Simulation summary

We ran rev-vdW-DF2 on In3N2P (P1) and found that its computed gap between filled and empty levels is 0.000 eV. We ran HSE06 on zinc replacing manganese in CaMnF5 (C2/c) (1 of 4 replaced) (remark: not the ground state) and found that its computed gap between filled and empty levels is 0.383 eV, its net spin moment of the cell is 11 μB and its largest spin moment on one atom is 3.232 μB. When oxygen replacing nitrogen (site 3 of 4) in Ta4Nb3N7 (P-6m2) (with 14.3% oxygen) is calculated with optB88-vdW, the computed gap between filled and empty levels is 0.000 eV. We ran HSE06+D3(BJ) on cadmium replacing bismuth (next to 3 Bi) in sulphotsumoite (Bi3Te2S) (1 of 18 replaced) and found that its computed gap between filled and empty levels is 0.000 eV. When Si substituting for Ge in Cs2GeClBr5 (I4mm) (1 in 4) is calculated with RS-DDH, the computed gap between filled and empty levels is 3.073 eV. We ran HSE06 on titanium replacing actinium in RbNa2AcI6 (R3) (1 of 4 replaced) and found that its computed gap between filled and empty levels is 2.592 eV, its net spin moment of the cell is 1 μB and its largest spin moment on one atom is 0.930 μB. We ran DD-RSH-CAM on tin replacing antimony in ScSbO4 (I41md) (1 of 4 replaced) and found that its computed gap between filled and empty levels is 2.062 eV, its net spin moment of the cell is 1 μB and its largest spin moment on one atom is 0.368 μB. When a neutral vacant molybdenum site (site 2 of 3) in WMo3Se5Te3 (Pm) (supercell of 24 atoms) is calculated with HSE06, the computed gap between filled and empty levels is 0.000 eV. When gadolinium replacing tantalum (site 1 of 2) in triclinic BiTaO4 (1 of 4 replaced) is calculated with HISS, the computed gap between filled and empty levels is 2.616 eV, the net spin moment of the cell is 7 μB and the largest spin moment on one atom is 6.901 μB. When a neutral vacant selenium site (next to 4 Hg) in Cd3Hg3S4Se2 (P3m1) (supercell of 36 atoms) is calculated with HSE06, the computed gap between filled and empty levels is 1.402 eV. We ran PBE0 on nitrogen replacing oxygen (site 2 of 7) in Li2Ti6O13 (C2/m) (with 7.69% nitrogen) and found that its computed gap between filled and empty levels is 2.390 eV, its net spin moment of the cell is 1 μB and its largest spin moment on one atom is 0.618 μB. When selenium replacing chlorine in elpasolite Cs2NaBiCl6 (1 of 18 replaced) is calculated with HISS (remark: doubtful: the cell's symmetry or starting geometry may have kept it from a lower structure), the computed gap between filled and empty levels is 0.000 eV. We ran HSE06 on P substituting for O in Li2O (Pnma) (25% P) and found that its computed gap between filled and empty levels is 0.000 eV. When germanium replacing tellurium in stannite Cu2CdSiTe4 (I-42m) (1 of 16 replaced) is calculated with PBEsol, the computed gap between filled and empty levels is 0.000 eV. We ran optB86b-vdW on silicon replacing antimony (site 3 of 6) in InGa2Sb3 (P3m1) (1 of 18 replaced) and found that its computed gap between filled and empty levels is 0.000 eV. When a neutral H interstitial in CoC4N2H8O4 (C2/m) (38-atom cell) is calculated with DD-r²SCANH, the computed gap between filled and empty levels is 1.629 eV, the net spin moment of the cell is 5 μB and the largest spin moment on one atom is 2.739 μB.